C diffusion along the Σ7 (321)[-111] symmetric tilt grain boundary in fcc Cu by PBEsol (remark: the same calculation in r2SCAN missed its lab check) => energy of the segregated solute minus that at its most stable site in bulk Cu -0.74 eV
Mg interfacial diffusion along the coincidence boundary between Cu(111) and 3C-SiC(111) terminated by Si, 13:9 lattice match, 13.9° rotation, strains of -1.4% and -1.4% in SiC by r2SCAN (remark: this method missed its lab check; an idealized interface) => energy of the segregated solute minus that at its most stable site in bulk Cu -0.27 eV
S diffusion along the coincidence interface of Cu(111) with Ta-terminated trigonal Ta2N(0001), 13:9 lattice match, 13.9° rotation, strains of -1.2% and -1.2% in Ta2N by r2SCAN (remark: this method missed its lab check; an idealized interface) => energy of the segregated solute minus that at its most stable site in bulk Cu -1.13 eV
diffusion of Fe along the Cu(111)–β-Si3N4(0001) coincidence boundary, 9:1 lattice match, 0° rotation, strains of -0.3% and -0.3% in Si3N4 by r2SCAN (remark: this method missed its lab check; an idealized interface) => energy of the segregated solute minus that at its most stable site in bulk Cu -0.52 eV
C diffusion along the coincidence interface of Cu(111) with N-terminated TiN(111), matched at 4:3 surface cells, rotated by 30°, TiN strained by -2.4% and -2.4% by r2SCAN (remark: this method missed its lab check; an idealized interface) => energy of the segregated solute minus that at its most stable site in bulk Cu -0.05 eV
interphase-boundary diffusion of Ru along coincidence-matched Cu(111)/Ta-terminated WC-prototype TaN(0001), 4:3 lattice match, 30° rotation, strains of -0.6% and -0.6% in TaN by RPBE (remark: the same calculation in r2SCAN missed its lab check; an idealized interface; may depend on the cell's width) => energy of the segregated solute minus that at its most stable site in bulk Cu -1.03 eV